* atomic Al adsorbed on Al/Rh-terminated RhAl(110) precovered with 5.9 P per nm², 1.01 nm² surface supercell: optB88-vdW//rev-vdW-DF2 (remark: the same calculation in rev-vdW-DF2 missed its lab check on clean surfaces; the surface itself rearranges) E_form relative to bulk Al -0.81 eV, shift in adsorption energy vs. the clean surface (positive if weaker) -0.17 eV
* Au (space group Fm-3m, #225), C_i diffusion: DFT-r2SCAN (remark: this method missed its lab check on diffusivities) migration barrier for 3D diffusion without ZPE correction 0.57 eV, E_m (3D diffusion, with ZPE) 0.53 eV
* Co(CH2CHCH2)(CO)3(ads) → Co(CH2CHCH)(CO)3(ads) + H(ads) over H-precovered (15.4 per nm²) Co/Si-terminated CoSi(100), 1.56 nm² surface supercell: harmonic transition-state theory on r2SCAN+rVV10//rev-vdW-DF2 (remark: the same calculation in rev-vdW-DF2 missed its lab check on clean surfaces' barriers; the slab's lower magnetic state isn't used; may be too fast, as any rise to the separated fragments isn't counted) decadic logarithm of the reactive sticking coefficient at 300 °C in the absence of blocking by the layer -2.9
* rutile O2Sn, Zn dopant on a Sn site, charge +2, spin 2, about C2v symmetry, nucleus: Sn with 6 O at 2.06 to 2.10 Å, 4.24 Å from the atom with the most spin, mean of 4 alike: DFT-HSE06 (remark: a lower, rearranged state exists; the isotropic part lacks core polarization) smallest-magnitude principal value of the ¹¹⁹Sn hyperfine tensor 5.22 MHz, A(¹¹⁹Sn) principal value (middle in magnitude) 6.11 MHz, principal ¹¹⁹Sn hyperfine coupling constant of largest magnitude 6.15 MHz
* gaseous Hf((CH3)3CNH)I3: ωB97X-D3(BJ) μ 3.48 D
* a-Ga2O3, O atom (bonded to 3 Ga at 1.82 to 2.03 Å), no defects, quench #8: DFT-r2SCAN (remark: such values missed their lab check; a learned potential made the glass) C_Q(¹⁷O) 4.90 MHz, EFG asymmetry parameter η 0.61
* Zr (space group P63/mmc), F migration by the interstitial mechanism, at the highest saddle for diffusion in three dimensions, F next to 4 Zr: DFT-r2SCAN closest F-Zr contact 2.12 Å, distance between the F atom and the closest Zr site of the perfect lattice 1.83 Å, F jump distance 2.05 Å
* AlH(CH3)Cl* → AlHCl* + CH3* on the Al/Cu-terminated η2-CuAl(001) surface, indexed with b < c < a: r2SCAN+rVV10//rev-vdW-DF2 (remark: this method puts whole depositions too far uphill) ΔE_rxn (species adsorbed separately) 0.34 eV
* a-InGaZnO4 functionalized with OH at 6.9 groups/nm², surface In atom (bonded to 5 O, and to O of the adsorbate; 1.2 Å below the adsorbate-free surface's top heavy atom) beside the adsorbed product of the step O-Sn(OMe)3* + H2O → O-Sn(OH)(OMe)2* + MeOH (earlier: Sn(OMe)4 monomer binds at O-H and loses OMe as MeOH), 0.86 nm⁻² coverage: HSE06 ΔSCF on r2SCAN+rVV10 geometries (remark: its lab check passed, but had no case like this; one small patch, and a learned potential made the glass; the surface is metastable, as it has a lower form; its calibration, in a metal, may not carry over; the product may have lower forms) In 3d5/2 core ionization energy (relative to the vacuum level of the surface with no adsorbate, calibrated using one experimental peak) 449.61 eV
* amorphous mixed oxide of indium, gallium and zinc in the atomic proportions 5:1:3, In atom (neighbours O at 2.04, 2.07, 2.08, 2.29 and 2.35 Å; nearest metal Zn at 3.09 Å; 2.56 Å from the defect) at an O vacancy (charge +2; the missing O was bonded to 2 In and 2 Zn; nearest metals In at 2.1 Å, Zn at 2.4 Å, In at 2.6 Å, Zn at 2.8 Å and Zn at 2.8 Å): HSE06 on r2SCAN geometries (remark: such values missed their lab check, which had only other elements; a learned potential made the glass; includes a lasting rearrangement of the glass) ¹¹⁵In nuclear quadrupole coupling constant (C_Q) 270 MHz, EFG asymmetry parameter η 0.56
* H_i near the interfaces of ZrO2 with a SiO2 interlayer on Si(001), 2.4 Å into a-ZrO2 from interface 2 (first SiO2-ZrO2 interface), bonded to 1 O for q = +1, to 2 Zr for q = -1: TASK (remark: one site in one model; one charge is only metastable; the H stays a proton, with its electrons on the stack's own atoms; the same calculation in HSE06 missed its lab check) thermodynamic transition level ε(0/-1) relative to the Si valence band maximum -0.34 eV
* the reaction Ru(C2H5)Cp(CO)2* + H* → Ru(C2H5)(CO)2* + CpH* on Ru(10-11): harmonic transition-state theory on rev-vdW-DF2 (remark: this method missed its lab check on barriers; the saddle is only one stage's, and another may be higher; DFT didn't follow the whole path) lg(k_f/s⁻¹) at 200 °C, site-normalised, unit coverages 4.4, lg(k_f/s⁻¹) at 300 °C, site-normalised, unit coverages 6.0, lg(k_f/s⁻¹) at 400 °C, site-normalised, unit coverages 7.2, log10(k_rev/s⁻¹) at 300 °C, per site at unit coverages -1.4
* Mg_Si substitutional defect at the coincidence-site-lattice interface of Si-terminated CoSi2(111) with β-phase Si3N4(0001), one solute per 0.49 nm² of interface, lattice-matched at 4:1 surface cells with a 0° twist, mismatch strain of -1.2% and -1.2% taken up by Si3N4: DFT-r2SCAN (remark: not checked against measurements; an idealized interface, with no sites tried inside the Si3N4; depends on the coverage, as the cell is narrow; the fracture surfaces are metastable; includes a transfer of charge that parted faces wouldn't have) surface segregation energy from a substitutional site in bulk CoSi2 to the Si3N4 fracture surface (negative if favorable) -1.54 eV
* CHNC on Co/Si-terminated CoSi2(110): rev-vdW-DF2 sum of net atomic Bader charges over the adsorbate -1.21 e, Δφ on adsorption at 1.21 nm² per adsorbate -0.16 eV, top harmonic vibrational frequency of the adsorbed species 3011 1/cm
* bare AlN(10-10), reaction H2 → H* + H* (dissociative adsorption), 0.93 nm² cell: RPBE//r2SCAN+rVV10 (remark: not checked against measurements) adsorption energy before reaction (negative if bound) -0.06 eV, reaction energy from separated reactants to product -1.10 eV, reaction energy at the most stable site found, from separated reactants to product -1.41 eV
* a shorted capacitor of polar (Pca21) HfO2 (001) between Ti-ended TiN(111) electrodes, 8 cation planes thick, rock-salt TiN strained to fit the film, abrupt single-domain model, polarization counted from cubic fluorite, with 1 O added for each outermost cation at its top interface, polarized toward the top interface: r2SCAN+rVV10 (remark: not checked against measurements) out-of-plane polarization at the film center normalized to the bulk value 95 %